First-principles data

Formula	Symmetry	Case	Method	Remark	Surface energy [J/m²]
Sr₁₁Pb₄Ti₁₀O₃₅	I4, No. 79	(001) surface plane	DFT-r2SCAN	-	0.48
Sc5Zr2Ta3Os10	C2/m	(32-1) surface	DFT-r2SCAN	-	2.80
Zr₂BeAl₃	R3̄m, No. 166	(112̄3) surface plane	DFT-r2SCAN	-	1.91
(COS)(CO₂)₇	R3, No. 146	(112̄0) surface plane	r2SCAN+rVV10	-	0.11
YSi	Fm3̄m, No. 225	(311) surface plane	r2SCAN+rVV10	perhaps lowered by a distortion	0.83
CaNiIr	Imma	(001) surface, no spin	DFT-PBEsol	-	1.58
SnNbO₄	Cm, No. 8	(101̄) surface plane	DFT-r2SCAN	-	0.61
Sr₂In₂S₃	I2₁3, No. 199	(211) surface plane	r2SCAN+rVV10	-	0.58
OsIrSiP₇	P2₁, No. 4	(101) surface plane	DFT-r2SCAN	-	1.56
ZrNiB₂	Cmcm, No. 63	(101) surface plane, spin polarisation off	DFT-r2SCAN	-	2.83
RbBaScWO6	F-43m	(210) surface	DFT-r2SCAN	-	1.16
HfTaSe₄	P2/m, No. 10	(001) surface plane	r2SCAN+rVV10	-	0.18
K₂PbSnBr₂Cl₄	P1, No. 1	(210) surface plane	r2SCAN+rVV10	-	0.24
Co2FeSi	Fm-3m	(110) surface	DFT-r2SCAN	-	2.32
Ir₃Ge₇	Im3̄m, No. 229	(211) surface plane	DFT-r2SCAN	-	0.94
La₂Pd₆Si	Immm, No. 71	(011) surface plane	DFT-r2SCAN	-	1.02
Zr₃V₂Si₃C	P6₃/mcm, No. 193	(112̄0) surface plane	DFT-PBEsol	-	2.44
Pd₂AlGe	P2₁, No. 4	(100) surface plane	DFT-r2SCAN	-	0.87
MnGa₃Nb₁₁MoO₃₆	P1, No. 1	(001) surface plane	DFT-r2SCAN	-	0.56
Cs₂CrO₄	Pnma, No. 62	(010) surface plane, spin polarisation off	r2SCAN+U	-	0.25
CdZnIn4Se4S4	F-43m	(100) surface	DFT-r2SCAN	may be polar	0.56
MnFeCo	P2₁/m, No. 11	(122̄) surface plane	DFT-r2SCAN	-	2.16
Li₂CuAsS₄	I4̄, No. 82	(112) surface plane	DFT-r2SCAN	-	0.42
TiWFe4Al2	I41/amd	(112) surface, no spin	DFT-r2SCAN	may be polar	3.70